First-principles data

Compound & Symmetry & Theory & Result \\
\hline
trigonal ScRhSb₂ & P3̄m1 & r²SCAN & Sc 3d partial density of states at the Fermi level per eV per Sc atom 0.57; Rh 4d partial density of states at the Fermi level per eV per Rh atom 0.46; Sb 5s partial density of states at the Fermi level per eV per Sb atom 0.045; Sb 5p partial density of states at the Fermi level per eV per Sb atom 0.18 \\
cubic TaNi₄Pt & F4̄3m & r²SCAN & λ at the reflectance dip 510 nm; reflectivity at the bottom of the spectral dip 53 % \\
Cr2CoPt8 & C2/m & r²SCAN & Cr–Pt nearest-neighbor distance 2.67 Å; Co–Pt nearest-neighbor distance 2.70 Å \\
hexagonal Zr₃RhPt₂Zn₃ & P6̄2m & r²SCAN & average net Bader charge per Zr atom 1.70 e; average net Bader charge per Rh atom -1.14 e; average net Bader charge per Pt atom -1.89 e; average net Bader charge per Zn atom -0.07 e \\